Calculated properties

[DFT-r2SCAN] AgFePt6 [P4/mmm]: unscreened plasma energy of free electrons = 5.77 eV, least unscreened plasma energy over polarisations = 5.36 eV, plasmonic quality −ε1/ε2 at 633 nm = 0.62, sunlight absorbed by an opaque piece = 26 %, daylight through a 10 nm film = 15 %, width of hyperbolic range = 0.00 eV
[DFT-r2SCAN] Be8Os3Ta [P3m1]: formation energy = -0.40 eV/atom
[r2SCAN+rVV10] Cs2GdHoSe4 [P-3m1]: mean electron effective mass = 0.55 m_e
[DFT-r2SCAN] CaZn2Ga6 [P4/mmm]: interband ε2 (3 eV) = 14, interband ε2 (5 eV) = 2.4
[DFT-r2SCAN] Y2Ir2In3 [C2/m]: mean Bader basin volume (Y) = 15.9 Å³, mean Bader basin volume (Ir) = 27.2 Å³, mean Bader basin volume (In) = 21.9 Å³
[r2SCAN+U] CLiNiO7S [P2_1]: nearest neighbours (C–O) = 1.23 Å, nearest neighbours (S–O) = 1.46 Å, nearest neighbours (Li–O) = 1.93 Å, nearest neighbours (Ni–O) = 1.96 Å
[r2SCAN with spin–orbit coupling] Mg4SiTe6 [Cc]: valence spin splitting = 5 meV, valence spin splitting coefficient α = 0.14 eV Å, conduction spin splitting = 0.00 meV, conduction spin splitting coefficient α = 0.08 eV Å
[DFT-r2SCAN] Sc2MgIn9 [P4/mmm]: interband ε2 (3 eV) = 15, interband ε2 (5 eV) = 3.5